Calculated properties

With r2SCAN meta-GGA, we obtain for the recoil ejection of SiHF from the surface of H-terminated Si(100)-(2×1) (one H per dimer atom) after addition of 0.8 HF per nm² (whole SiHF group kicked along the outward surface normal, 2 Si–Si bonds to the surface, group's Si atom 1.34 Å below the topmost atom, 1.18 nm² cell, 0 K) a mean length of its Si-Si bonds to the surface (before the kick) of 2.35 Å, a Si-H bond length within the group (before the kick) of 1.49 Å, a Si-F bond length within the group (before the kick) of 1.62 Å and a total Bader charge of the group before recoil of -0.14 e.